Calculated properties

* In0.745Sb0.255P (F-43m), substitutionally disordered alloy: r2SCAN+rVV10 (remark: The cell didn't keep the structure that is given, since its atoms moved up to 1.5 Å from their sites, so its values are those of a distorted form) mixing energy 7.5 meV/atom, interaction parameter 0.079 eV per shared site, density 4.77 g/cm³, volume above Vegard's law -3.4 %
* Nb0.75Mo0.25 (Im-3m), substitutionally disordered alloy: r²SCAN mixing energy -50.5 meV/atom, interaction parameter -0.269 eV per shared site, density 8.98 g/cm³, volume above Vegard's law -0.4 %
* Ga0.938Mo0.062N (P6_3mc), substitutionally disordered alloy: r²SCAN mixing energy 50.9 meV/atom, interaction parameter 1.737 eV per shared site, density 6.16 g/cm³, volume above Vegard's law 0.9 %
* Y5Si1.5Sn1.5 (P6_3/mcm), substitutionally disordered alloy: r²SCAN mixing energy 18.5 meV/atom, interaction parameter 0.198 eV per shared site, net spin moment 0.04 μB/atom, density 5.17 g/cm³, volume above Vegard's law 0.2 %